Simulation summary

At the PBEsol level, HfZrS4 [Pmmn] shows a cell parameter a of 4.346 angstrom, a length of lattice vector b of 4.347 angstrom, a lattice constant c of 12.60 angstrom, a theoretical density of 5.552 g/cm^3 and an average nearest-neighbor distance ⟨dNN⟩ of 2.524 angstrom. According to PBE+U, ordered Ta0.75Nb0.25VO5 [Pm, monoclinic] has a cell parameter a of 7.069 angstrom, a length of lattice vector b of 5.622 angstrom, a lattice constant c of 12.07 angstrom and a cell angle beta (conventional cell) of 90.10 deg. At the r2SCAN level, pyrochlore ytterbium dititanate shows a cell parameter a of 9.986 angstrom, a theoretical density of 7.389 g/cm^3 and an average nearest-neighbor distance ⟨dNN⟩ of 2.008 angstrom. In the lab, it shows a = 10.03 Å (pyrochlore) and a density of 7310 kg/m³. According to PBEsol, FeNiBP [Pm, monoclinic] (at 2 GPa) has a cell parameter a of 4.084 angstrom, a length of lattice vector b of 3.213 angstrom, a lattice constant c of 5.714 angstrom, a theoretical density of 6.930 g/cm^3, an average nearest-neighbor distance ⟨dNN⟩ of 2.045 angstrom and a shortest center-to-vertex distance in the P coordination polyhedron of 1.967 angstrom. At the r²SCAN+D3(BJ) level, Al2B4N5P [P3m1, trigonal] (at 6 GPa) shows a cell parameter a of 2.818 angstrom, a lattice constant c of 18.18 angstrom, a theoretical density of 2.633 g/cm^3, an average nearest-neighbor distance ⟨dNN⟩ of 1.649 angstrom, a shortest center-to-vertex distance in the Al coordination polyhedron of 1.646 angstrom and a maximum distance from Al to its first-shell neighbors of 1.666 angstrom. According to PBEsol, Pb2GeTe3 [P3m1, trigonal] has a cell parameter a of 4.407 angstrom, a lattice constant c of 22.02 angstrom, a theoretical density of 7.800 g/cm^3 and an average nearest-neighbor distance ⟨dNN⟩ of 3.074 angstrom. According to PBEsol, ordered Sn0.375Si0.125Ge0.5 [Cm, monoclinic] (-1.5% uniaxial strain along [010]) has a cell parameter a of 14.15 angstrom, a length of lattice vector b of 4.143 angstrom, a lattice constant c of 7.361 angstrom, a theoretical density of 5.268 g/cm^3, an average nearest-neighbor distance ⟨dNN⟩ of 2.523 angstrom and a shortest center-to-vertex distance in the Ge coordination polyhedron of 2.473 angstrom. According to PBE, ordered In0.5GaAl0.5O3 [Cm, monoclinic] has a cell parameter a of 12.52 angstrom, a length of lattice vector b of 3.130 angstrom, a lattice constant c of 6.067 angstrom, a theoretical density of 5.421 g/cm^3, an average nearest-neighbor distance ⟨dNN⟩ of 1.898 angstrom and a cell angle beta (conventional cell) of 103.6 deg.